DFT results

1. ZnPtCl<sub>6</sub> (C2): r2SCAN+rVV10 NN Pt–Cl separation 2.33 angstrom, NN Zn–Cl separation 2.43 angstrom
2. AcAgPb (P6<sub>3</sub>mc): r2SCAN NN Ag–Pb separation 2.91 angstrom, NN Ac–Ag separation 3.40 angstrom
3. Ca2PdPt3Si4 (P-4m2): r2SCAN NN Pt–Si separation 2.41 angstrom, NN Pd–Si separation 2.46 angstrom, NN Ca–Pt separation 3.19 angstrom
4. ScZrPt<sub>4</sub>Si<sub>2</sub> (Amm2): r2SCAN NN Pt–Si separation 2.42 angstrom, NN Sc–Si separation 2.75 angstrom, NN Zr–Si separation 2.75 angstrom
5. KNaHfBr<sub>6</sub> (P-31c): r2SCAN+rVV10 NN Hf–Br separation 2.61 angstrom, NN Na–Br separation 2.91 angstrom, NN K–Br separation 3.22 angstrom
6. Ca<sub>4</sub>TlPbN<sub>2</sub> (Amm2): r2SCAN NN Ca–N separation 2.37 angstrom, NN Tl–Pb separation 3.07 angstrom
7. CaPd<sub>2</sub>Au<sub>10</sub> (Fmmm): r2SCAN NN Pd–Au separation 2.71 angstrom, shortest Au–Au bond length 2.75 angstrom, NN Ca–Au separation 3.15 angstrom
8. RbPa2Br11 (I4/mcm): r2SCAN+rVV10 NN Pa–Br separation 2.62 angstrom, NN Rb–Br separation 3.58 angstrom
9. TlNp2Br8 (P-1): r2SCAN+rVV10 NN Np–Br separation 2.87 angstrom, NN Tl–Br separation 3.34 angstrom
10. Sr<sub>6</sub>Mg<sub>2</sub>P (P2<sub>1</sub>/c): r2SCAN NN Sr–P separation 2.96 angstrom, NN Sr–Mg separation 3.61 angstrom
11. V<sub>4</sub>CN (P2<sub>1</sub>/c): r2SCAN NN V–N separation 1.97 angstrom, NN V–C separation 1.99 angstrom
12. Sr<sub>2</sub>CaMg (I4/mmm): r2SCAN NN Ca–Mg separation 3.53 angstrom, NN Sr–Mg separation 3.56 angstrom, shortest Sr–Sr bond length 4.14 angstrom